First-principles data

Q: What does DFT-LDA give for an α-In2Se3 bilayer with outward-facing fourfold-coordinated sides along the AbBcA BaCcB → AbBcA CbAaC sliding path (with -1% biaxial strain applied, stacking notation starts at the bottom, capitals mark anions) (remark: not checked against measurements; a layer's own planes slip at some shifts, so it may keep its form only by symmetry; a change to the β form may be easier than sliding)?
A: The sliding energy barrier is 23.21 meV per unit cell and the areal sliding energy barrier is 1.725 meV/Å².